DFT results

1. Si2N2O, recoiling O atom, sinoite structure, axes c < b < a, bonded to 2 Si, 200-atom cell at 0 K, kicked about 3° off the line of one of its bonds, towards that neighbour, 3° from pointing at a bonded neighbour, 84° from the c axis, on a line that passes 0.1 Å from the Si atom 1.6 Å ahead: r2SCAN molecular dynamics maximum PKA displacement at a recoil energy of 11.9 eV 0.71 Å, maximum PKA displacement at a recoil energy of 14.3 eV 0.84 Å, maximum PKA displacement at a recoil energy of 17.2 eV 0.96 Å, maximum PKA displacement at a recoil energy of 20.6 eV 1.07 Å, maximum PKA displacement at a recoil energy of 24.8 eV 1.25 Å, maximum PKA displacement at a recoil energy of 29.7 eV 1.64 Å